slab model of the tetragonal HfO2 (112) surface (P42/nmc, free-standing, 8 cation layers), both surfaces with 1 × (2 Cl in place of one O) per 36 Å² cell each, indexed to a 3.6 Å × 3.6 Å × 5.2 Å cell; LDA on r2SCAN+rVV10 geometries (remark: not checked against measurements); E(parent bulk) − E(monoclinic P21/c bulk) 114.6 meV per cation
e + CoCl(CO)2 → Cl + Co(CO)2+ + 2e (dissociative ionization, gas phase); r2SCAN-D4//ωB97X-D3(BJ) (remark: not checked against measurements); thermodynamic threshold energy at 0 K 11.24 eV
A-type lanthanum oxide, Mn dopant on a La site (Mn_La), spin-polarized, total moment 2 μB at charge state +2 and 3 μB at charge state +1; HSE06 hybrid DFT (remark: one charge is never the lowest (negative U); the carrier changes its orbital on the way; the host also self-traps holes; such barriers missed their lab check, and real ones can be far lower); Marcus-theory energy barrier to hole capture, initial charge +1 0.00 eV
Si(100)-(2×1) with one F on each dimer atom, with adsorbed AlMe3, molecular adsorption, coverage 0.85 nm⁻²; HSE06-D3//r2SCAN+rVV10 (remark: not checked against measurements; at best metastable, as a reacted form is lower in r2SCAN+rVV10); binding energy relative to ½ Al2Me6(g) (negative = more stable than the free dimer) -0.08 eV